First-principles data

CaBa₄F₁₀ (I4/m) / HSE06 / calculated band gap E_g: 8.71 eV
Tl₃Ho₅ (I4/mcm) / r2SCAN / interband part of Im ε(ω) at a photon energy of 0.5 eV: 57 / interband part of Im ε(ω) at a photon energy of 0.75 eV: 44 / interband part of Im ε(ω) at a photon energy of 1 eV: 39 / interband part of Im ε(ω) at a photon energy of 1.25 eV: 32 / interband part of Im ε(ω) at a photon energy of 1.5 eV: 24 / interband part of Im ε(ω) at a photon energy of 2 eV: 11
LaRb₃Sb₂Te₆ (C2/m) / r2SCAN+rVV10 / magnitude of C_Q(Sb): 24.0 MHz / highest zero-field quadrupole resonance frequency of the Sb nuclei: 7.21 MHz
TlBiC₂O₆ (C2/c) / HSE06 / calculated minimum direct band gap: 5.06 eV / calculated band gap with SOC: 4.20 eV / calculated spin-orbit-corrected direct band-gap energy: 4.20 eV
Ir₂USi₂ (I4/mmm) / r2SCAN / ω_p: 2.52 eV / rms Fermi velocity ⟨v_F²⟩^(1/2): 3.28 ×10⁵ m/s / resistivity–mean free path product (ρλ): 26.9 ×10⁻¹⁶ Ω m² / minimum plasma frequency: 1.54 eV / Drude plasma energy (maximum over directions): 2.89 eV / resistivity–mean free path product along the best axis: 20.9 ×10⁻¹⁶ Ω m²
NpTl₅S₄ (C2/m) / r2SCAN+rVV10 / Bader partial charge averaged over Tl sites: 0.50 e / Bader partial charge averaged over Np sites: 1.89 e / Bader partial charge averaged over S sites: -1.09 e
BiAgFr₂ (Cmcm) / HSE06 / calculated minimum direct band gap: 0.96 eV / calculated band gap with SOC: 0.68 eV / calculated spin-orbit-corrected direct band-gap energy: 0.95 eV
Hg₂SrO₂Cl₂ (P2₁/c) / r2SCAN / elastic modulus c11: 72.5 GPa / elastic modulus c12: 39.2 GPa / elastic modulus c13: 34.2 GPa / elastic modulus c22: 68.9 GPa / elastic modulus c23: 33.1 GPa / elastic modulus c33: 59.4 GPa